First-principles data

Compound; Symmetry; Case; Method; Calculated VBM–CBM gap [eV]; measured
orthorhombic BaSrZrTiO6; #25; -; GGA-PBEsol; 2.31; -
2H-aluminum monophosphide; -; -; HSE06@PBE; 2.68; AlP (zincblende, F-43m): band gap = 2.41 eV (298 K, indirect)
6H-carborundum; #186; P63mc symmetry prior to optimization; SCAN; 2.38; band gap = 3.0 eV (6H, indirect)
tetragonal YSc4N5; #87; +2% (110) biaxial strain, out-of-plane dimension fixed; HSE; 0.95; -
LuCu4Al8; I4/mmm; +0.5% biaxial strain in the (001) plane; GGA-PBE; 0.00; -
tetragonal CdMnSb2; #129; -; PBE+D2; 0.00; -
orthorhombic W2Re; #69; (001) biaxial strain, ε = +2%; GGA-PBE; 0.00; -
L12 AuPd3; Pm-3m; -; GGA-PBE; 0.00; -
orthorhombic Ba2OCl2; #72; -; GGA-PBE; 3.23; -
KIn2CAs; P4mm; -; GGA-PBE; 0.00; -
monoclinic SbP4TaO10; #7; -1.5% (010) biaxial strain, out-of-plane dimension fixed; r2SCAN+D3(BJ)-ATM; 1.86; -
tetragonal Mn2CuAuIn8; #89; -; GGA-PBE; 0.00; -